compound; symmetry; case; functional; remark; substitution energy [eV]
C38-type manganese aluminum germanide; -; Co_Al center, 1 in 8; DFT (PBEsol); -; 0.67
FeCoPtNi5; P4/mmm; Zn substituting for Pt, 1 in 4; DFT (PBEsol); -; -0.30
Zn6S5Te; R3; Cl_S center (site 3 of 3), 1 in 20; PET-OMat-S (machine-learned potential); -; 0.27
Ga2AlAsSb2; Pm; Mg_Ga center (site 1 of 4), 1 in 8; hybrid DFT (HSE06); -; 0.80
ScRhPt2; P4/mmm; Hf_Sc center, 1 in 8; DFT (r2SCAN); doubtful; -0.35
In6Se5S; P3m1; Zn_In center (site 2 of 6), 1 in 18; r2SCAN+D3(BJ); -; 0.89
Cd3ZnS4; P3m1; Mn_Zn center (site 1 of 2), 1 in 6; r2SCAN+rVV10; doubtful: it includes the strain energy of another functional's geometry; -0.41
ScCrO4; Cmcm; substitutional vanadium impurity at the Cr site, 1 in 6; DFT (PBEsol); -; -2.39
TiNbC; R3m; Si_C center (site 2 of 2), 1 in 8; r2SCAN+SOC; -; 3.09
B20 PdAl; -; Cd_Al center, 1 in 16; DFT (r2SCAN); -; 1.59
In3SbTe6; P21/m; Se_Te center (site 1 of 6), 1 in 24; HSE06+D3(BJ); -; -0.39
In6GaAs7; I-4m2; Hg_In center (site 1 of 3), 1 in 12; r2SCAN+SOC; doubtful: it includes the strain energy of another functional's geometry; 1.44
MoAl5; R-3c; Zr_Mo center, 1 in 8; rev-vdW-DF2; doubtful: it includes the strain energy of another functional's geometry; -0.17
Hf3Mn2Ir; P4/mmm; Co_Mn center, 1 in 8; DFT (PBEsol); -; -0.54
Ti3Se2; I4/mmm; Te substituting for Se, 1 in 10; PET-OMat-S (machine-learned potential); doubtful: it includes the strain energy of another functional's geometry; 0.92
Ni4AgIn; F-43m; Co_Ni center, 1 in 16; DFT (PBEsol); doubtful; 0.38